Simulation summary

| formula | symmetry | theory | result |
|---|---|---|---|
| orthorhombic Co5Al3 | Cmmm | r2SCAN meta-GGA | rms electron velocity at the Fermi level 6.79 10⁵ m/s; unscreened plasma frequency along a 4.68 eV; plasma frequency for light polarized along b 4.34 eV; c-axis plasma frequency 4.97 eV |
| hexagonal YCu2Al3 | P6/mmm | r2SCAN meta-GGA | rms electron velocity at the Fermi level 7.51 10⁵ m/s |